Simulation summary

Task: estimate the HSE06+D3(BJ) result for an O vacancy with added H near the interface of amorphous HfO2 on monolayer MoS2 (1.1 Å into the amorphous HfO2 from interface 1) (remark: one site in one model; one charge is only metastable; the passivant doesn't stay bonded at the defect; includes a wider rearrangement of the stack; this method missed its lab check).
Answer: (+3/+2) charge transition level above the VBM of monolayer MoS₂ 6.35 eV, (+3/+1) charge transition level above the VBM of monolayer MoS₂ 2.37 eV and (+2/+1) charge transition level above the VBM of monolayer MoS₂ -1.61 eV

Task: estimate the HSE06+D3(BJ) result for Mo-on-Al substitution near the interface between an amorphous Al₂O₃ overlayer and a MoS₂ monolayer (2.3 Å from interface 1 in a-Al₂O₃, coordinated by 4 O) (remark: one site in one model; one charge is only metastable; includes a wider rearrangement of the stack; not converged with the cell's size; a broken-symmetry spin state; its depth differs with its charge; this method missed its lab check).
Answer: (0/-1) charge transition level above the VBM of monolayer MoS₂ 2.95 eV, thermodynamic (0/-1) charge-state transition level below the CB minimum of single-layer MoS₂ -0.83 eV, ε(0/-1) − E_VBM, a-Al₂O₃ 3.59 eV and CTL (0/-1) depth below the a-Al₂O₃ CBM 1.84 eV